Calculated properties

Task: estimate the RPBE//rev-vdW-DF2 result for the reaction Co(acac)2(g) + 2 SiH4(g) → CoSi2(s) + CH3CHCHC(CH3)O(g) + CH3CCH(g) + HCHO(g) + CO(g) + 3 H2(g) + H2O(g) (acac: acetylacetonate) (remark: this method missed its lab check, putting depositions too far uphill).
Answer: ΔE_rxn (electronic) 1.71 eV, ΔG_rxn (200 °C, each gas at 1 bar) -2.09 eV, ΔG_rxn (300 °C, each gas at 1 bar) -2.82 eV and ΔG_rxn (400 °C, each gas at 1 bar) -3.56 eV

Q: What does r2SCAN with half a core hole give for an O atom (neighbours Zn at 1.92 Å (which has 4 O), Zn at 2.08 Å (4 O), In at 2.17 Å (6 O), In at 2.24 Å (5 O); 1.94 Å from the defect) at an O vacancy (charge +2; the missing O was bonded to 2 In and 1 Zn; nearest metals Zn at 2.0 Å, In at 2.3 Å, In at 2.6 Å, Ga at 3.2 Å and Zn at 3.3 Å) in amorphous InGaZnO_x (In/Ga/Zn molar ratio 3/1/2) (remark: such values missed their lab check; a learned potential made the glass)?
A: The O K-edge NEXAFS onset shift referenced to the same atom without the defect is 0.65 eV and the O K-edge absorption centroid shift relative to the same atom without the defect is -0.16 eV.

Q: What does transition-state theory on rev-vdW-DF2//r2SCAN+rVV10 give for the reaction [C5H7O2]* + HfCl4 → Cl* + [C5H7O2]HfCl3* at a full inhibitor layer of acetylacetone (enol) (bound by Hacac + OH* → C5H7O2* + H2O; 2.8 per nm²) on OH-covered Cu2O(100) (5.6 bridging OH per nm²), a model for native Cu oxide (1.43 nm² cell, gas at 10 Pa) (remark: not checked against measurements; from a constrained structure, not a true saddle; with estimated vibrations)?
A: The Arrhenius parameter Ea for the rate constant from the adsorbed state at 250 °C is 0.42 eV, the log10 of the surface reaction rate constant relative to the adsorbed state, k in s⁻¹, T = 250 °C is 7.9 and the log10 of the forward rate per site in s⁻¹ at 250 °C, ignoring the reverse reaction is -2.7.

Q: What does r2SCAN+rVV10 give for the removal of one surface atom as H2O(g) on F-terminated rutile SnO2(110) (terminal fluorine 4.7 nm⁻², bridging fluorine 4.7 nm⁻²) with HF then adsorbed at a coverage of 6.2 nm⁻² (1.29 nm² cell) (remark: not checked against measurements; a rebuilt layer, which a real surface needn't reach; an upper bound; sensitive to the slab's thickness)?
A: The energy required for removal at the least strongly held site found, any ligands being taken from the surface is 1.66 eV.

Q: What does r2SCAN+rVV10 give for a zero-bias junction of FE Hf0.5Zr0.5O2(001) (Pca2_1) with N-terminated VN(111) on both sides (8 cation planes thick, ordered alloy, rock-salt VN strained to fit the film, abrupt single-domain model, polarization counted from cubic fluorite, planes counted from the interface that the polarization points away from) (remark: not checked against measurements; an electrode reconstructed)?
A: The layer-averaged cation Bader charge (cation layer 7) is 2.66 e and the layer-averaged cation Bader charge (cation layer 8) is 2.58 e.

Q: What does RPBE//r2SCAN+rVV10 give for the reaction Ru* + CO(g) → Ru(CO)(g) at the added Ru atom (originally bonded to 3 Ru) on adatom on Ru(0001) (1.57 nm² cell) (remark: not checked against measurements; its electronic state is in doubt)?
A: The ΔE_overall per atom removed is 1.87 eV.

Task: estimate the harmonic transition-state theory on RPBE//rev-vdW-DF2 result for Si2H6* → 2 SiH3* on O-precovered Mo(110) (10.7 O/nm²) (1.12 nm² cell) (remark: the layer has a lower arrangement that the search missed; the layer rearranges into a higher form than its reference, and a lower one may exist).
Answer: log10(reaction probability per collision from the gas) at 300 °C, site blocking by the layer ignored -13.5

Task: estimate the DFT-r2SCAN result for Pd2Si (space group P-62m).
Answer: cell length a 6.472 Å and c-axis length 3.501 Å
Experiment gives it a = 6.49, c = 3.45 Å (C22 type).

Task: estimate the RPBE result for Cl_i in Ni (space group Fm-3m) (ferromagnetic, most stable site, Cl next to 6 Ni).
Answer: lowest of the three local vibrational mode energies of Cl (host atoms fixed) 44 meV, intermediate ħω of the three localized Cl modes in a rigid host lattice 44 meV and highest Cl vibrational frequency ħω in the rigid-lattice approximation 44 meV

Q: What does DFT-r2SCAN give for potassium interstitial migration in wurtzite ZnO (path: the lowest for long-range travel within one plane, charge +1) (remark: not checked against measurements)?
A: The migration energy barrier is 0.44 eV.

Q: What does HSE06 on r2SCAN+rVV10 geometries give for polar orthorhombic (Pca21) HfO2 with Co on 6.25% of the cation sites and compensating vacancies on 3.12% of the O sites (stress-free, one quasi-random Hf30Co2O62 cell, lowest unconstrained path found for polarization reversal in 32 formula units) (remark: not checked against measurements)?
A: The ferroelectric switching barrier is 42.5 meV per formula unit.

Q: What does DFT-r2SCAN give for FeSi-type AlPd (remark: not checked against measurements)?
A: The closed hole pocket share of the Fermi surface area is 66 % and the closed electron pocket share of the Fermi surface area is 35 %.

Task: estimate the ωB97M-V/SMD//B3LYP-D4 with 12 explicit outer waters result for [LaCl(H2O)7]2+ = [LaCl(OH)(H2O)6]+ + H+ (aqueous) (remark: this method missed its lab check; the method's mean absolute error on like measurements is 1.6 log units; a species may have a lower form).
Answer: pK_a at 25 °C 10.6 and standard reaction Gibbs energy at 25 °C 60.5 kJ/mol

Task: estimate the r2SCAN+rVV10 result for Na adatom on a free-standing 1H-MoS2 monolayer containing a single top-layer S vacancy (at the transition state for passing through).
Answer: h above the central plane of the sheet -0.62 Å, net Bader charge of Na 0.76 e, Na magnetic moment (Hirshfeld) 0.01 Bohr magnetons, net spin moment 1 Bohr magnetons, shortest Na–S interatomic distance 2.35 Å and shortest Na–Mo interatomic distance 2.42 Å

Q: What does DD-RSH-CAM give for interstitial B in zinc-blende ZnSe (space group F-43m) (remark: a lower state may be missing; this method missed its lab check)?
A: The highest stable charge state is 3 e and the lowest stable defect charge state is -1 e.

Q: What does rev-vdW-DF2 give for a single B-for-Ni substitution 1.6 Å under the mixed Ni–Si termination of NiSi(010) (axes b < a < c, B relaxes off the site)?
A: The z(B) − z(top atoms of clean surface) is 0.25 Å, the deviation of the boron atom from the regular lattice position is 1.93 Å, the nearest-neighbor B–Si distance is 1.92 Å, the nearest-neighbor B–Ni distance is 1.95 Å, the net Bader charge of B is -1.13 e and the maximum atomic displacement d_max in the host is 0.52 Å.